DFT-HSE06 run on Sb in place of Si at the interface of CoSi2(111) on Si(111), type A, 1.95×10¹⁴ per cm² (remark: the contact is strongly strained; an idealized interface; the same calculation in r2SCAN failed its lab check) finished: energy of the substitutional solute deep inside the Si region, relative to the primary interface site = 0.55 eV, energy for Si-site substitution in the third atomic layer of Si with respect to the main interfacial site = 0.25 eV, dopant energy on the Si lattice site in the second Si atomic layer from the interface, relative to the primary interface site = 0.07 eV, relative energy when substituting for Si in the first Si atomic layer (main interface site = 0) = 0.00 eV, energy for Si-site substitution in the CoSi2 interior with respect to the main interfacial site = 0.54 eV
DFT-HSE06 run on As substituting for Si at the TiN(001)/Si(001) interface, sheet concentration of 1.35×10¹⁴ atoms/cm² (remark: an idealized interface; the same calculation in r2SCAN failed its lab check) finished: energy of the substitutional solute deep inside the Si region, relative to the primary interface site = 1.50 eV, energy for Si-site substitution in the third atomic layer of Si with respect to the main interfacial site = 0.85 eV, relative energy when substituting for Si in the first Si atomic layer (main interface site = 0) = 0.00 eV